At the r2SCAN level, monoclinic Li₂LaYSe₄ (No. 10) shows a density of 4.690 g cm⁻³, a mean NN distance of 2.875 Å, a cell length a of 6.945 Å, a b of 4.180 Å, a lattice constant c of 7.253 Å and a conventional unit cell angle β of 110.4 °.

According to PBEsol, tetragonal Li₃NbO₄ (No. 139) (at 6 GPa) (remark: doubtful) has a mean high-frequency relative permittivity of 4.998 and a static refractive index n(0) averaged over directions of 2.236.

At the LDA level, cubic Sr₃GeO₅ (No. 215) (at 5 GPa) shows a volume per atom of 15 Å³/atom.

According to r2SCAN, In3AlAs3Sb (R3m) (remark: without LO-TO splitting) has a highest-frequency Γ mode without LO–TO splitting of 317 cm-1.

According to r2SCAN, orthorhombic Ta₄Au (No. 69) (-3% biaxial strain in the (010) plane) has a DOS near E_F (about ±0.2 eV) of 0.849 states/eV per atom, an E_strained − E_unstrained of 33.83 meV atom⁻¹ and an average in-plane stress (tensile positive) of -10.13 GPa.

According to PBEsol, monoclinic Ta₂MoCN₂ (No. 6) (remark: without LO-TO splitting) has a highest-frequency Γ mode without LO–TO splitting of 742 cm-1.

At the HSE06 level, triclinic BaAgI₅Br (No. 1) shows a ΔE_f of -0.9 eV atom⁻¹.

At the PBEsol level, cubic NiLi (No. 221) shows a DOS near E_F (about ±0.2 eV) of 0.838 states/eV per atom and an average Fermi velocity of 3.799 10⁵ m/s.

According to HSE06, cubic K₂LiAlF₆ has a calculated min. direct gap of 10.27 eV.

According to SevenNet-l3i5 (machine-learned potential), C40 NbGe₂ has a frequency of the lowest Γ-point optical mode (negative values denote imaginary frequencies) of 117.0 cm-1.

At the PBEsol level, tetragonal Pt₈NiPd (No. 83) (+1.6% biaxial strain in the (001) plane, other dimensions held) shows a net spin moment of 0.2 Bohr magnetons per atom.

At the HSE06 level, orthorhombic Si₂CN₄ (No. 41) (remark: without LO-TO splitting) shows a highest-frequency Γ mode without LO–TO splitting of 2357 cm-1.